{"formula": "Sr2MgRh", "sg": "R3m", "xc": "r2SCAN+rVV10", "E_exf [meV/Å^2]": 33.5, "exfoliation energy [meV per atom]": 145, "single-layer electronic density of states at the Fermi energy [per eV per atom]": 0.37, "work function of the layer [eV]": 2.70, "M_tot (monolayer) [μB per formula unit]": 0.31}
{"formula": "SnTe2", "sg": "#164", "xc": "r2SCAN+rVV10", "E_exf [meV/Å^2]": 18.9, "exfoliation energy [meV per atom]": 94, "work function of the layer [eV]": 5.33, "overall nucleus-to-nucleus thickness of the 2D sheet [Å]": 3.50, "layer strain upon isolation from the bulk [%]": -1.0}
{"formula": "Ta2TeSe2", "sg": "#12", "xc": "r2SCAN+rVV10", "E_exf [meV/Å^2]": 22.9, "exfoliation energy [meV per atom]": 77, "single-layer electronic density of states at the Fermi energy [per eV per atom]": 0.39, "work function of the layer [eV]": 5.06, "overall nucleus-to-nucleus thickness of the 2D sheet [Å]": 4.42}
{"formula": "HfGeBr6", "sg": "#12", "xc": "r2SCAN+rVV10", "E_exf [meV/Å^2]": 13.5, "exfoliation energy [meV per atom]": 71, "monolayer ionization energy [eV]": 6.61, "monolayer electron affinity [eV]": 3.92}
{"formula": "Li2CeCl6", "sg": "#163", "xc": "r2SCAN+rVV10", "E_exf [meV/Å^2]": 10.9, "exfoliation energy [meV per atom]": 45, "monolayer ionization energy [eV]": 8.62, "monolayer electron affinity [eV]": 6.63}
{"formula": "MnCr2Se6", "sg": "#12", "xc": "r2SCAN+rVV10", "E_exf [meV/Å^2]": 25.4, "exfoliation energy [meV per atom]": 91, "exfoliation energy from a more stable stacking [meV/Å^2]": 25.9, "single-layer electronic density of states at the Fermi energy [per eV per atom]": 0.41, "work function of the layer [eV]": 5.92}
{"formula": "Pd4Te3Br4", "sg": "#2", "xc": "r2SCAN+rVV10", "E_exf [meV/Å^2]": 20.6, "exfoliation energy [meV per atom]": 81, "monolayer ionization energy [eV]": 6.25}
{"formula": "Mg(ClO3)2·2H2O", "sg": "P21/c", "xc": "r2SCAN+rVV10", "E_exf [meV/Å^2]": 26.8, "exfoliation energy [meV per atom]": 47, "interlayer binding energy without relaxation of the isolated layer [meV/Å^2]": 33.7, "monolayer ionization energy [eV]": 7.25}
{"formula": "Zn(HSeO3)2·2H2O", "sg": "#14", "xc": "r2SCAN+rVV10", "E_exf [meV/Å^2]": 27.0, "exfoliation energy [meV per atom]": 45, "interlayer binding energy without relaxation of the isolated layer [meV/Å^2]": 54.9, "monolayer ionization energy [eV]": 7.03}
{"formula": "C4H5CdN2O4P", "sg": "#14", "xc": "r2SCAN+rVV10", "E_exf [meV/Å^2]": 16.2, "exfoliation energy [meV per atom]": 14, "monolayer ionization energy [eV]": 6.09, "monolayer electron affinity [eV]": 2.89, "overall nucleus-to-nucleus thickness of the 2D sheet [Å]": 13.47}
{"formula": "Mn3(SeO3)4", "sg": "P-1", "xc": "r2SCAN+U+rVV10", "E_exf [meV/Å^2]": 22.4, "exfoliation energy [meV per atom]": 46, "monolayer ionization energy [eV]": 6.03, "monolayer electron affinity [eV]": 4.96}
{"formula": "In2SBr", "sg": "C2/m", "xc": "r2SCAN+rVV10", "E_exf [meV/Å^2]": 22.8, "exfoliation energy [meV per atom]": 63, "monolayer ionization energy [eV]": 5.65, "monolayer electron affinity [eV]": 3.16}
{"formula": "Ba2PdGe", "sg": "#160", "xc": "r2SCAN+rVV10", "E_exf [meV/Å^2]": 28.6, "exfoliation energy [meV per atom]": 125, "work function of the layer [eV]": 2.54, "overall nucleus-to-nucleus thickness of the 2D sheet [Å]": 3.96, "layer strain upon isolation from the bulk [%]": 1.8}
{"formula": "Ca2CoSi", "sg": "#42", "xc": "r2SCAN+rVV10", "E_exf [meV/Å^2]": 53.5, "exfoliation energy [meV per atom]": 181, "exfoliation energy from a more stable stacking [meV/Å^2]": 54.3, "single-layer electronic density of states at the Fermi energy [per eV per atom]": 0.88, "work function of the layer [eV]": 3.05}
{"formula": "KNH2SeO3", "sg": "P21/c", "xc": "r2SCAN+rVV10", "E_exf [meV/Å^2]": 26.3, "exfoliation energy [meV per atom]": 44, "monolayer ionization energy [eV]": 6.46, "monolayer electron affinity [eV]": 1.60}
{"formula": "CaLaNiSi", "sg": "R3m", "xc": "r2SCAN+rVV10", "E_exf [meV/Å^2]": 60.7, "exfoliation energy [meV per atom]": 214, "single-layer electronic density of states at the Fermi energy [per eV per atom]": 0.66, "work function of the layer [eV]": 3.16, "M_tot (monolayer) [μB per formula unit]": 1.01}
{"formula": "BaFeB", "sg": "#129", "xc": "r2SCAN+rVV10", "E_exf [meV/Å^2]": 48.6, "exfoliation energy [meV per atom]": 112, "interlayer binding energy without relaxation of the isolated layer [meV/Å^2]": 63.5, "single-layer electronic density of states at the Fermi energy [per eV per atom]": 0.73, "work function of the layer [eV]": 2.93}
{"formula": "FeVSe4", "sg": "Cm", "xc": "r2SCAN+rVV10", "E_exf [meV/Å^2]": 21.9, "exfoliation energy [meV per atom]": 71, "single-layer electronic density of states at the Fermi energy [per eV per atom]": 0.18, "band overlap energy of an isolated layer [eV]": 0.56, "work function difference ΔΦ between the two faces of the monolayer [eV]": 0.02}
{"formula": "HfP2O6F2", "sg": "#164", "xc": "r2SCAN+rVV10", "E_exf [meV/Å^2]": 17.4, "exfoliation energy [meV per atom]": 40, "monolayer ionization energy [eV]": 8.30, "monolayer electron affinity [eV]": 2.72}
{"formula": "C2H6NaO3PSe", "sg": "#14", "xc": "r2SCAN+rVV10", "E_exf [meV/Å^2]": 14.1, "exfoliation energy [meV per atom]": 15, "monolayer ionization energy [eV]": 5.20, "monolayer electron affinity [eV]": 0.86, "overall nucleus-to-nucleus thickness of the 2D sheet [Å]": 10.71}
{"formula": "YCmCl6", "sg": "#5", "xc": "r2SCAN+rVV10", "E_exf [meV/Å^2]": 9.3, "exfoliation energy [meV per atom]": 49, "monolayer ionization energy [eV]": 8.15}
{"formula": "Ca2Ga2O2Se3", "sg": "#164", "xc": "r2SCAN+rVV10", "E_exf [meV/Å^2]": 15.4, "exfoliation energy [meV per atom]": 22, "monolayer ionization energy [eV]": 4.08, "monolayer electron affinity [eV]": 3.61, "overall nucleus-to-nucleus thickness of the 2D sheet [Å]": 11.49}
{"formula": "TlBaSCl", "sg": "#160", "xc": "r2SCAN+rVV10", "E_exf [meV/Å^2]": 19.3, "exfoliation energy [meV per atom]": 84, "interlayer binding energy without relaxation of the isolated layer [meV/Å^2]": 24.1, "exfoliation energy from a more stable stacking [meV/Å^2]": 20.3}
{"formula": "SnGeTe3", "sg": "#162", "xc": "r2SCAN+rVV10", "E_exf [meV/Å^2]": 20.1, "exfoliation energy [meV per atom]": 89, "exfoliation energy from a more stable stacking [meV/Å^2]": 20.6, "single-layer electronic density of states at the Fermi energy [per eV per atom]": 0.39, "work function of the layer [eV]": 4.96}